{"formula": "Mo(110) (clean surface)", "case": "reaction [C2H5O]* + Hf(NMe2)4 → NMe2* + [C2H5O]Hf(NMe2)3 (Hf(NMe2)4 = tetrakis(dimethylamido)hafnium) at a full inhibitor layer of ethanol (bound by EtOH → C2H5O* + ½ H2; 5.9 per nm²), less one molecule per cell,, 1.54 nm² cell", "xc": "r2SCAN+rVV10", "remark": "not checked against measurements; the reference layer relaxed to a lower form; the top may be a constrained point on the way into the layer", "transition-state energy (relative to the separated reactants) [eV]": 1.77}
{"formula": "bare Cu(111)", "case": "reaction MoCl5 → MoCl4* + Cl* at a full inhibitor layer of acetylacetone (enol) (bound by Hacac → C5H7O2* + ½ H2; 2.7 per nm²), less one molecule per cell,, 1.48 nm² cell", "xc": "optB88-vdW//r2SCAN+rVV10", "remark": "not checked against measurements; an unconfirmed saddle", "transition-state energy (relative to the separated reactants) [eV]": -2.88, "activation barrier (from the adsorbed state) [eV]": 0.32, "shift of the transition-state energy by the inhibitor (inhibited less uninhibited surface, each at its best site) [eV]": -0.44}
{"formula": "amorphous SiO2 surface bearing 4.1 OH groups per nm²", "case": "reaction O-H* + CoCp2 → O-Co(C5H5)* + CpH (CoCp2 = bis(cyclopentadienyl)cobalt) at a full inhibitor layer of (dimethylamino)trimethylsilane (bound by SiMe3(NMe2) + H* → SiC3H9* + C2H7N; 2.8 per nm²), 1.45 nm² cell", "xc": "HSE06-D3(BJ)//r2SCAN+rVV10", "remark": "not checked against measurements; a higher saddle may lie on the way; from a constrained structure, not a true saddle; one patch of a glass that a learned potential made; the slab has a lower form", "transition-state energy (relative to the separated reactants) [eV]": 2.84, "activation barrier (from the adsorbed state) [eV]": 3.37, "shift of the transition-state energy by the inhibitor (inhibited less uninhibited surface, each at its best site) [eV]": 2.70}
{"formula": "amorphous TiO2 surface bearing 4.1 OH groups per nm²", "case": "reaction MoCl5 → MoCl4* + Cl* at a full inhibitor layer of 3-hexyne (bound by hexyne + H* → C6H11*; 2.7 per nm²), 1.46 nm² cell", "xc": "rev-vdW-DF2//r2SCAN+rVV10", "remark": "not checked against measurements; from a constrained structure, not a true saddle; one patch of a glass that a learned potential made", "transition-state energy (relative to the separated reactants) [eV]": 0.17, "activation barrier (from the adsorbed state) [eV]": 0.83, "shift of the transition-state energy by the inhibitor (inhibited less uninhibited surface, each at its best site) [eV]": 1.28}
{"formula": "hydrogenated amorphous carbon (a-C:H) with 36% H (modelled as C96H54)", "case": "reaction C=C + H2O → C(OH)-CH of one molecule with one C=C bond, at one 1.37 Å bond picked for a low product, with the attacked C bonded to 1 H and 2 C, and the double bond's other C to 3 C at angles of 108° and 127° to the bond", "xc": "r2SCAN on r2SCAN+rVV10 geometries", "remark": "barely checked against measurements; the glass is a bond-switching model; probably about 0.2 eV too low, to judge by coupled cluster on molecules", "transition-state energy (relative to the free gas and the empty glass) [eV]": 2.56, "activation barrier (from the molecule's lowest state beside the bond) [eV]": 2.76}
{"formula": "a-Si3N4 slab terminated by NH2 (4.3 nm⁻²) and NH (4.3 nm⁻²)", "case": "reaction [C4H10N]H* + RuO4 → [C4H10N]ORuO2(OH)* at a full inhibitor layer of butylamine (bound by BuNH2 → C4H11N*; 1.7 per nm²), 1.16 nm² cell", "xc": "rev-vdW-DF2//r2SCAN+rVV10", "remark": "not checked against measurements; its edge-sharing tetrahedra may be unusually reactive; its electronic state is in doubt; one patch of a glass that a learned potential made; the slab has a lower form", "transition-state energy (relative to the separated reactants) [eV]": -0.12}
{"formula": "amorphous Si40C44H60 (SiC:H, [H] = 42 at.%)", "case": "reaction Si-C + NH3 → Si-NH2 + H-C of one molecule with one Si-C bond, at one 1.91 Å bond picked as typical, with the attacked Si bonded to 4 C, and the leaving C to 1 H and 3 Si at angles of 107°, 111° and 115° to the bond", "xc": "PBE0-D3(BJ) on r2SCAN+rVV10 geometries", "remark": "barely checked against measurements; the glass is a bond-switching model; probably about 0.2 eV too low, to judge by coupled cluster on molecules", "transition-state energy (relative to the free gas and the empty glass) [eV]": 3.88, "activation barrier (from the molecule's lowest state beside the bond) [eV]": 2.04}
{"formula": "Co(0001) (clean surface)", "case": "reaction HfCl4 → HfCl3* + Cl* at a full inhibitor layer of bis(dimethylamino)dimethylsilane (bound by SiMe2(NMe2)2 → SiC6H17N2* + ½ H2; 0.7 per nm²), 1.47 nm² cell", "xc": "r2SCAN+rVV10", "remark": "not checked against measurements", "transition-state energy (relative to the separated reactants) [eV]": -2.09, "activation barrier (from the adsorbed state) [eV]": 0.31, "shift of the transition-state energy by the inhibitor (inhibited less uninhibited surface, each at its best site) [eV]": -0.02, "reaction energy (from the separated reactants to the adsorbed products) [eV]": -2.45}
{"formula": "Ru(0001) (clean surface)", "case": "reaction HfCp(NMe2)3 → C11H22HfN3* + H* (by C-H scission; HfCp(NMe2)3 = (cyclopentadienyl)tris(dimethylamido)hafnium) at a full inhibitor layer of butylamine (bound by BuNH2 → C4H10N* + ½ H2; 2.5 per nm²), less one molecule per cell,, 1.57 nm² cell", "xc": "rev-vdW-DF2//r2SCAN+rVV10", "remark": "not checked against measurements; an unconfirmed saddle", "transition-state energy (relative to the separated reactants) [eV]": -0.96, "activation barrier (from the adsorbed state) [eV]": 0.74, "shift of the transition-state energy by the inhibitor (inhibited less uninhibited surface, each at its best site) [eV]": 1.38}
{"formula": "Si32P4O74 model of phosphosilicate glass with one phosphorus atom per eight silicon atoms", "case": "reaction Si-O + H2O → Si-OH + H-O of one molecule with one Si-O bond, mean over 3 typical bonds", "xc": "PBE0-D3(BJ) on r2SCAN+rVV10 geometries", "remark": "barely checked against measurements; the glass is a bond-switching model; probably about 0.2 eV too low, to judge by coupled cluster on molecules; at some sites it includes a lasting rearrangement of the glass", "transition-state energy (relative to the free gas and the empty glass) [eV]": 1.52}
{"formula": "clean (100) surface of TiN", "case": "reaction MoCl5 → MoCl4* + Cl* at a full inhibitor layer of bis(dimethylamino)dimethylsilane (bound by SiMe2(NMe2)2 → SiC4H12N* + C2H6N*; 1.1 per nm²), 1.78 nm² cell", "xc": "optB88-vdW//r2SCAN+rVV10", "remark": "not checked against measurements; from a constrained structure, not a true saddle; other bonds change too", "transition-state energy (relative to the separated reactants) [eV]": -4.04, "activation barrier (from the adsorbed state) [eV]": -0.14, "shift of the transition-state energy by the inhibitor (inhibited less uninhibited surface, each at its best site) [eV]": 1.03}
{"formula": "H-capped silicon (100)-(2×1) surface, one H on each atom of the dimers", "case": "reaction MoOF4 → MoOF3* + F* (opening one of the surface's Si-Si bonds), 1.18 nm² cell", "xc": "rev-vdW-DF2//r2SCAN+rVV10", "remark": "r2SCAN+rVV10 missed its lab check on barriers; a lower path may exist; a spin crossing wasn't calculated; a structure isn't fully relaxed", "transition-state energy (relative to the separated reactants) [eV]": 0.83}
{"formula": "amorphous HfO2 with 6.7 OH per nm²", "case": "reaction O-H* + MoO2Cl2 → O-MoO2Cl* + HCl at a full inhibitor layer of (dimethylamino)trimethylsilane (bound by SiMe3(NMe2) + H* → SiC3H9* + C2H7N; 2.5 per nm²), less one molecule per cell,, 1.19 nm² cell", "xc": "r2SCAN+rVV10", "remark": "not checked against measurements; one patch of a glass that a learned potential made", "transition-state energy (relative to the separated reactants) [eV]": -0.85, "activation barrier (from the adsorbed state) [eV]": 0.75, "shift of the transition-state energy by the inhibitor (inhibited less uninhibited surface, each at its best site) [eV]": 0.26, "reaction energy (from the separated reactants to the adsorbed products) [eV]": -1.16, "reaction energy (from the separated reactants to the separated products) [eV]": -0.74}
{"formula": "wurtzite CoO(0001) with 5.7 bridging OH per nm² (a model of cobalt's native oxide)", "case": "reaction [C2H3O2]* + Ru(tmm)(CO)3 → [C2H3O2]Ru(tmm)(CO)2* + CO (Ru(tmm)(CO)3 = tricarbonyl(trimethylenemethane)ruthenium) at a full inhibitor layer of acetic acid (bound by AcOH + OH* → C2H3O2* + H2O; 5.7 per nm²), 1.40 nm² cell", "xc": "optB88-vdW//r2SCAN+rVV10", "remark": "not checked against measurements; an unconfirmed saddle; this method nearly closes the oxide's gap", "transition-state energy (relative to the separated reactants) [eV]": 1.51, "activation barrier (from the adsorbed state) [eV]": 2.07}
{"formula": "amorphous Al2O3 surface bearing 7.2 OH groups per nm²", "case": "reaction O-H* + Ru(EtCp)2 → O-Ru(EtCp)* + EtCpH (Ru(EtCp)2 = bis(ethylcyclopentadienyl)ruthenium) at a full inhibitor layer of aniline (bound by aniline + OH* → C6H6N* + H2O; 4.5 per nm²), 1.11 nm² cell", "xc": "optB88-vdW//r2SCAN+rVV10", "remark": "not checked against measurements; from a constrained structure, not a true saddle; one patch of a glass that a learned potential made; the slab has a lower form", "transition-state energy (relative to the separated reactants) [eV]": 8.31, "activation barrier (from the adsorbed state) [eV]": 9.19, "shift of the transition-state energy by the inhibitor (inhibited less uninhibited surface, each at its best site) [eV]": 7.77}
{"formula": "BPSG with an atomic ratio B:P:Si = 3:2:14 (modeled as Si28B6P4O75)", "case": "reaction P-O + HF → P-F + H-O of one molecule with one P-O bond, mean over 3 typical bonds", "xc": "PBE0-D3(BJ) on r2SCAN+rVV10 geometries", "remark": "barely checked against measurements; the glass is a bond-switching model; probably about 0.2 eV too low, to judge by coupled cluster on molecules; the H passes by way of another atom; at some sites a higher saddle may lie on the way", "transition-state energy (relative to the free gas and the empty glass) [eV]": 1.02, "activation barrier (from the molecule's lowest state beside the bond) [eV]": 1.51}